formula  case  method  remark  result
CHCHCHCHCHC(ads) → CHCCHCHCHC(ads) + H(ads) on RuAl(110) with mixed Al/Ru termination  -  harmonic transition-state theory on rev-vdW-DF2  this method missed its lab check on barriers  log10 k_fwd (s⁻¹) at 200 °C 8.5; log10 k_fwd (s⁻¹) at 300 °C 9.4; log10 k_fwd (s⁻¹) at 400 °C 10.1; log10 k_b (s⁻¹ per site, unit coverages) at 300 °C 2.9
the reaction Si2H6* + Cl* → SiH3SiH2* + HCl* on Si-terminated MnP-type RhSi(011) (axes b < a < c) precovered with 8.8 Cl per nm²  1.58 nm² cell  harmonic transition-state theory on optB88-vdW//rev-vdW-DF2  the same calculation in rev-vdW-DF2 missed its lab check on clean surfaces' barriers; an adsorbed state may be short-lived; a lower minimum lies just before the saddle; DFT didn't follow the whole path  200 °C forward rate constant per site at unit coverages, log10(k/s⁻¹) 1.2; 300 °C forward rate constant per site at unit coverages, log10(k/s⁻¹) 2.8; 400 °C forward rate constant per site at unit coverages, log10(k/s⁻¹) 4.0
step 1,3-cyclohexadiene* → cyclo[CH₂CHCHCHCHCH]* + H* on Ir(111) bearing a precoverage of 2.9 PF₃ per nm²  1.03 nm² cell, chd: 1,3-cyclohexadiene  harmonic transition-state theory on rev-vdW-DF2  this method missed its lab check on clean surfaces' barriers; may be too fast, as any rise to the separated fragments isn't counted  log10 k_fwd (s⁻¹) at 200 °C 7.8; log10 k_fwd (s⁻¹) at 300 °C 8.7; log10 k_fwd (s⁻¹) at 400 °C 9.4
reaction MoH2Cp2* → MoH2(Cp)* + (Cp)* on Mo(110) precovered with 11.4 NH per nm²  simulation cell of 1.75 nm² in the surface plane  harmonic transition-state theory on RPBE//rev-vdW-DF2  it may split as it lands; may be too fast, as any rise to the separated fragments isn't counted; the reactant is unbound in this method, so this means little  log10 k_fwd (s⁻¹) at 200 °C -15.2; log10 k_fwd (s⁻¹) at 300 °C -10.4; log10 k_fwd (s⁻¹) at 400 °C -6.9
reaction Ti(CH₃)Cl₃* + H* -> TiCl₃* + CH₄* on aluminum-terminated Al₃Ti(110) precovered with 17.1 H/nm²  simulation cell of 1.4 nm² in the surface plane  harmonic transition-state theory on optB88-vdW//rev-vdW-DF2  the same calculation in rev-vdW-DF2 missed its lab check on clean surfaces' barriers; the layer rearranges into a higher form than its reference, and a lower one may exist; the search may have missed a lower arrangement of the layer; may be too fast, as any rise to the separated fragments isn't counted  200 °C forward rate constant per site at unit coverages, log10(k/s⁻¹) 3.7; 300 °C forward rate constant per site at unit coverages, log10(k/s⁻¹) 5.1; 400 °C forward rate constant per site at unit coverages, log10(k/s⁻¹) 6.0
the reaction acac* → CH3C(CH)O* + CH3CO* on Co/Si-terminated CoSi2(110)  acac: acetylacetonate  harmonic transition-state theory on r2SCAN+rVV10//rev-vdW-DF2  the same calculation in rev-vdW-DF2 missed its lab check on barriers  log10 k_fwd (s⁻¹) at 200 °C 7.2; log10 k_fwd (s⁻¹) at 300 °C 8.3; log10 k_fwd (s⁻¹) at 400 °C 9.1; log10 k_b (s⁻¹ per site, unit coverages) at 300 °C 5.4
bond scission in NbI₅* yielding NbI₄* + I* on Si-terminated NbSi₂(101̄2) after adsorption of an additional 13.7 Si atoms nm⁻²  simulation cell of 1.53 nm² in the surface plane  harmonic transition-state theory on RPBE//rev-vdW-DF2  the surface itself rearranges; the layer has a lower arrangement that the search missed; the barrier may be too high, as the path starts above the reactants' lowest state; no saddle was found on the path; may be too fast, as any rise to the separated fragments isn't counted  log10 k_fwd (s⁻¹) at 200 °C 7.8; log10 k_fwd (s⁻¹) at 300 °C 9.0; log10 k_fwd (s⁻¹) at 400 °C 9.8
the reaction PtCl2(CO)2* → PtCl(CO)2* + Cl* on Si-terminated PtSi(011) (axes b < a < c) precovered with 17.7 Pt per nm²  1.58 nm² cell  harmonic transition-state theory on RPBE//rev-vdW-DF2  the surface itself rearranges; an adsorbed state may be short-lived; may be too fast, as any rise to the separated fragments isn't counted  log10 k_fwd (s⁻¹) at 200 °C 10.6; log10 k_fwd (s⁻¹) at 300 °C 10.9; log10 k_fwd (s⁻¹) at 400 °C 11.2
CH₃N* → CH₃* + N* on the Al-terminated D0₂₃ ZrAl₃(110) surface  -  harmonic transition-state theory on RPBE//rev-vdW-DF2  -  log10 k_fwd (s⁻¹) at 200 °C -1.9; log10 k_fwd (s⁻¹) at 300 °C 1.0; log10 k_fwd (s⁻¹) at 400 °C 3.0; log10 k_b (s⁻¹ per site, unit coverages) at 300 °C -3.6
loss of one H from SiH₃OC(CF₃)(CHC(CF₃)(O))* to form SiH₂OC(CF₃)(CHC(CF₃)(O))* and H* on rhodium (100)  -  harmonic transition-state theory on RPBE//rev-vdW-DF2  it probably has a faster way to split; the saddle is mainly another motion than the bond's breaking  log10 k_fwd (s⁻¹) at 200 °C 11.6; log10 k_fwd (s⁻¹) at 300 °C 11.9; log10 k_fwd (s⁻¹) at 400 °C 12.1; log10 k_b (s⁻¹ per site, unit coverages) at 300 °C 2.2; log10 of the probability of reaction per surface impingement from the gas at 300 °C -4.5
reaction Ru(CH2CHCHCH2)(PhEt)* → Ru(CH2CHCHCH2)* + PhEt* on Ru(10-15) precovered with 1.2 PhEt per nm²  1.69 nm² cell, PhEt: ethylbenzene  harmonic transition-state theory on RPBE//rev-vdW-DF2  an adsorbate's ring lies on the surface, and has nearly left its metal; the barrier may be too high, as the path starts above the reactants' lowest state; the saddle has no imaginary mode on a rigid slab; may be too fast, as any rise to the separated fragments isn't counted  log10 k_fwd (s⁻¹) at 200 °C 2.7; log10 k_fwd (s⁻¹) at 300 °C 4.4; log10 k_fwd (s⁻¹) at 400 °C 5.7
the reaction CH3CHCH2* → CH2CHCH2* + H* on Ni-terminated δ-Ni2Si(100) (axes b < a < c) precovered with 13.4 Si per nm²  1.05 nm² cell  harmonic transition-state theory on RPBE//rev-vdW-DF2  the surface itself rearranges; the barrier may be too high, as the path starts above the reactants' lowest state  log10 k_fwd (s⁻¹) at 200 °C 0.3; log10 k_fwd (s⁻¹) at 300 °C 2.7; log10 k_fwd (s⁻¹) at 400 °C 4.3; log10 k_b (s⁻¹ per site, unit coverages) at 300 °C 2.8
reaction W((CH3)3CN)2(N(CH3)2)2* → W(CH3C(CH2)(CH3)N)((CH3)3CN)(N(CH3)2)2* + H* on Si-terminated tetragonal WSi2(112)  -  harmonic transition-state theory on RPBE//rev-vdW-DF2  -  log10 k_fwd (s⁻¹) at 200 °C -6.2; log10 k_fwd (s⁻¹) at 300 °C -2.9; log10 k_fwd (s⁻¹) at 400 °C -0.6; log10 k_b (s⁻¹ per site, unit coverages) at 300 °C -4.5; log10 of the probability of reaction per surface impingement from the gas at 300 °C -26.9
cleavage of CH₃CCHC(CH₃)O* into CH₃CCHCCH₃* and O* on the Al/Cu-terminated (101) surface of θ-phase CuAl₂  -  harmonic transition-state theory on rev-vdW-DF2  this method missed its lab check on barriers; the surface itself rearranges  log10 k_fwd (s⁻¹) at 200 °C 7.6; log10 k_fwd (s⁻¹) at 300 °C 8.7; log10 k_fwd (s⁻¹) at 400 °C 9.5; log10 k_b (s⁻¹ per site, unit coverages) at 300 °C -1.0
the reaction CH2NCH2* → CH2NCH* + H* on Al-terminated Ni2Al3(10-11)  -  harmonic transition-state theory on RPBE//rev-vdW-DF2  -  log10 k_fwd (s⁻¹) at 200 °C 5.3; log10 k_fwd (s⁻¹) at 300 °C 6.7; log10 k_fwd (s⁻¹) at 400 °C 7.6; log10 k_b (s⁻¹ per site, unit coverages) at 300 °C 6.8
decomposition of surface-bound SiICH₃ to surface-bound SiCH₃ and I on Si-terminated ZrSi₂(021) (c < a < b)  -  harmonic transition-state theory on optB88-vdW//rev-vdW-DF2  the same calculation in rev-vdW-DF2 missed its lab check on barriers  log10 k_fwd (s⁻¹) at 200 °C 11.2; log10 k_fwd (s⁻¹) at 300 °C 11.5; log10 k_fwd (s⁻¹) at 400 °C 11.6; log10 k_b (s⁻¹ per site, unit coverages) at 300 °C 4.0
Al(CH₃)₂Cl(ads) → Al(CH₃)Cl(ads) + CH₃(ads) on Al₃Ta(110) (Al termination, Ta precoverage 17.9 nm⁻²)  simulation cell of 1.4 nm² in the surface plane  harmonic transition-state theory on r2SCAN+rVV10//rev-vdW-DF2  the same calculation in rev-vdW-DF2 missed its lab check on clean surfaces' barriers; a bond is so stretched that an adsorbate may be little more than its pieces; an adsorbed state may be short-lived; it may split as it lands; no saddle, as the path falls straight to the products; may be too fast, as any rise to the separated fragments isn't counted; further bonds break past the saddle  log10 k_fwd (s⁻¹) at 200 °C 12.4; log10 k_fwd (s⁻¹) at 300 °C 12.5; log10 k_fwd (s⁻¹) at 400 °C 12.5
O transfer to the surface (MoO₂Br₂* → MoOBr₂* + O*) on the Si-terminated Mo₃Si(110) slab with a preadsorbed Br layer of 7.4 atoms nm⁻²  simulation cell of 1.35 nm² in the surface plane  harmonic transition-state theory on rev-vdW-DF2  this method missed its lab check on clean surfaces' barriers; the layer rearranges into a higher form than its reference, and a lower one may exist; no saddle, and the path may rise further; may be too fast, as any rise to the separated fragments isn't counted  log10 k_fwd (s⁻¹) at 200 °C 3.7; log10 k_fwd (s⁻¹) at 300 °C 4.9; log10 k_fwd (s⁻¹) at 400 °C 5.7
HfH(NH)F(ads) → HfH(NH)(ads) + F(ads) on HfN(100) with mixed Hf/N termination  -  harmonic transition-state theory on r2SCAN+rVV10//rev-vdW-DF2  the same calculation in rev-vdW-DF2 missed its lab check on barriers  log10 k_fwd (s⁻¹) at 200 °C -0.5; log10 k_fwd (s⁻¹) at 300 °C 1.7; log10 k_fwd (s⁻¹) at 400 °C 3.3; log10 k_b (s⁻¹ per site, unit coverages) at 300 °C 4.6
the reaction AlClF2* → AlF2* + Cl* on Al-terminated NiAl(100)  -  harmonic transition-state theory on RPBE//rev-vdW-DF2  -  log10 k_fwd (s⁻¹) at 200 °C 10.2; log10 k_fwd (s⁻¹) at 300 °C 10.7; log10 k_fwd (s⁻¹) at 400 °C 11.1; log10 k_b (s⁻¹ per site, unit coverages) at 300 °C 10.1; log10 of the probability of reaction per surface impingement from the gas at 300 °C 0.0
the reaction Al(CH3CH(CH2)CH3)I2* → Al(CH3CH(CH2)CH3)I* + I* on Al/Cu-terminated η2-CuAl(001) (axes b < c < a)  -  harmonic transition-state theory on r2SCAN+rVV10//rev-vdW-DF2  the same calculation in rev-vdW-DF2 missed its lab check on barriers; no saddle was found on the path  log10 k_fwd (s⁻¹) at 200 °C 8.5; log10 k_fwd (s⁻¹) at 300 °C 9.5; log10 k_fwd (s⁻¹) at 400 °C 10.2; log10 k_b (s⁻¹ per site, unit coverages) at 300 °C 12.1; log10 of the probability of reaction per surface impingement from the gas at 300 °C 0.0
NiCl₂(ad) → NiCl(ad) + Cl(ad) on Ni/Si-terminated NiSi(111) precovered with 7.8 × 10¹⁴ Ni atoms/cm²  simulation cell of 1.16 nm² in the surface plane  harmonic transition-state theory on rev-vdW-DF2  this method missed its lab check on clean surfaces' barriers; it may split as it lands; the barrier may be too high, as the path starts above the reactants' lowest state; the saddle has no imaginary mode on a rigid slab  log10 k_fwd (s⁻¹) at 200 °C 9.8; log10 k_fwd (s⁻¹) at 300 °C 10.3; log10 k_fwd (s⁻¹) at 400 °C 10.6
surface reaction cyclo[CH₂CH₂CH₂CH₂CH₂CH](ads) → cyclo[CH₂CH₂CH₂CH₂CHCH](ads) + H(ads) on Pt(111)  -  harmonic transition-state theory on rev-vdW-DF2  this method missed its lab check on barriers  log10 k_fwd (s⁻¹) at 200 °C 5.5; log10 k_fwd (s⁻¹) at 300 °C 6.9; log10 k_fwd (s⁻¹) at 400 °C 7.8; log10 k_b (s⁻¹ per site, unit coverages) at 300 °C 4.5
the reaction SiH3CH3* → SiH2CH3* + H* on Ru/Si-terminated CsCl-type RuSi(110) precovered with 2.1 tmm per nm²  0.97 nm² cell, tmm: trimethylenemethane  harmonic transition-state theory on r2SCAN+rVV10//rev-vdW-DF2  the same calculation in rev-vdW-DF2 missed its lab check on clean surfaces' barriers; it may split as it lands  log10 k_fwd (s⁻¹) at 200 °C 7.7; log10 k_fwd (s⁻¹) at 300 °C 8.6; log10 k_fwd (s⁻¹) at 400 °C 9.3
the reaction Sc(cyclo[C(CH2)CHCHCHCH])(MeCp)* → Sc(MeCp)* + cyclo[C(CH2)CHCHCHCH]* on Sc/Si-terminated ScSi(010) (axes c < a < b)  -  harmonic transition-state theory on RPBE//rev-vdW-DF2  DFT didn't follow the whole path  log10 k_fwd (s⁻¹) at 200 °C -0.7; log10 k_fwd (s⁻¹) at 300 °C 1.8; log10 k_fwd (s⁻¹) at 400 °C 3.6; log10 k_b (s⁻¹ per site, unit coverages) at 300 °C 4.7
elementary step SiF₃N(CH₃)₂* → SiF₂N(CH₃)₂* + F* on the Si-terminated (210) surface of HfSi (cell with b < c < a)  -  harmonic transition-state theory on rev-vdW-DF2  this method missed its lab check on barriers; the barrier may be too low, as DFT didn't follow the whole path; DFT didn't follow the whole path  log10 k_fwd (s⁻¹) at 200 °C 9.8; log10 k_fwd (s⁻¹) at 300 °C 10.2; log10 k_fwd (s⁻¹) at 400 °C 10.4; log10 k_b (s⁻¹ per site, unit coverages) at 300 °C 1.9; log10 of the probability of reaction per surface impingement from the gas at 300 °C -0.4
reaction SiCH3* + H* → CH4* + Si* on Si/Ti-terminated C54-TiSi2(131) (axes a < b < c)  -  harmonic transition-state theory on rev-vdW-DF2  this method missed its lab check on barriers  200 °C forward rate constant per site at unit coverages, log10(k/s⁻¹) -9.2; 300 °C forward rate constant per site at unit coverages, log10(k/s⁻¹) -5.3; 400 °C forward rate constant per site at unit coverages, log10(k/s⁻¹) -2.5; log10 k_b (s⁻¹ per site, unit coverages) at 300 °C -7.3
Cl transfer to the surface (NiCl₂* → NiCl* + Cl*) on the Si-terminated NiSi₂(111) slab with a preadsorbed Ni layer of 15.6 atoms nm⁻²  simulation cell of 1.15 nm² in the surface plane  harmonic transition-state theory on r2SCAN+rVV10//rev-vdW-DF2  the same calculation in rev-vdW-DF2 missed its lab check on clean surfaces' barriers  log10 k_fwd (s⁻¹) at 200 °C 7.7; log10 k_fwd (s⁻¹) at 300 °C 8.5; log10 k_fwd (s⁻¹) at 400 °C 9.1; log10 k_b (s⁻¹ per site, unit coverages) at 300 °C 11.9; log10 of the probability of reaction per surface impingement from the gas at 300 °C 0.0
SiHCl₃* → SiHCl₂* + Cl* on Co/Si-terminated CoSi(100) with 0.6 iPr-dad per nm²  1.56 nm² cell, iPr-dad: 1,4-diisopropyl-1,4-diazabutadiene  harmonic transition-state theory on RPBE//rev-vdW-DF2  -  log10 k_fwd (s⁻¹) at 200 °C 6.7; log10 k_fwd (s⁻¹) at 300 °C 7.8; log10 k_fwd (s⁻¹) at 400 °C 8.6; log10 k_b (s⁻¹ per site, unit coverages) at 300 °C 7.3; common logarithm of the reaction probability per surface collision from the gas phase at 300 °C, layer blocking not included -4.3
C–C bond scission (C2* → 2 C*) on the Si–Ti-terminated (0001) surface of Ti₅Si₃  -  harmonic transition-state theory on r2SCAN+rVV10//rev-vdW-DF2  the same calculation in rev-vdW-DF2 missed its lab check on barriers; run without spin, with rev-vdW-DF2's change with spin added; the program warned about an electronic state; an adsorbed atom has sunk below the surface  log10 k_fwd (s⁻¹) at 200 °C 8.8; log10 k_fwd (s⁻¹) at 300 °C 9.6; log10 k_fwd (s⁻¹) at 400 °C 10.1; log10 k_b (s⁻¹ per site, unit coverages) at 300 °C -23.5
the reaction Ta(CH3)3Cl2* → Ta(CH3)2Cl2* + CH3* on Si-terminated TaSi2(10-12) precovered with 11.8 Si per nm²  1.53 nm² cell  harmonic transition-state theory on r2SCAN+rVV10//rev-vdW-DF2  the same calculation in rev-vdW-DF2 missed its lab check on clean surfaces' barriers; the surface itself rearranges; no saddle, as the path falls straight to the products; may be too fast, as any rise to the separated fragments isn't counted; further bonds break past the saddle  log10 k_fwd (s⁻¹) at 200 °C 13.0; log10 k_fwd (s⁻¹) at 300 °C 13.1; log10 k_fwd (s⁻¹) at 400 °C 13.1; log10 of the probability of reaction per surface impingement from the gas at 300 °C 0.0
CH₃C(CH₃)O + O → CH₃C(CH₂)O + OH reaction with all species adsorbed on W(110)  -  harmonic transition-state theory on optB88-vdW//rev-vdW-DF2  the same calculation in rev-vdW-DF2 missed its lab check on barriers  200 °C forward rate constant per site at unit coverages, log10(k/s⁻¹) -1.3; 300 °C forward rate constant per site at unit coverages, log10(k/s⁻¹) 1.1; 400 °C forward rate constant per site at unit coverages, log10(k/s⁻¹) 2.8; log10 k_b (s⁻¹ per site, unit coverages) at 300 °C 7.1